Simulation summary

S substituting for Ir at the Σ3 (112)[1-10] symmetric tilt grain boundary in CsCl-type IrAl (one solute atom per 0.88 nm²) was studied in PBEsol (remark: not checked against measurements), where its segregation energy from a substitutional site in bulk IrAl (negative if bound) (most stable site) equals -1.23 eV.
Within r2SCAN, P substituting for Ir at the metastable form of the coincidence interface of IrAl(110) with O-terminated α-quartz SiO2(0001) (one solute atom per 1.27 nm², matched at 10:6 surface cells, rotated by 0°, SiO2 strained by 1.4% and -0.6%) (remark: not checked against measurements; an idealized interface, with no sites tried inside the SiO2; the partner has distorted; the clean interface may be only metastable; the host has moments that may be an artifact) is found to have a segregation energy from a substitutional site in bulk IrAl (negative if bound) (most stable site) of -5.69 eV.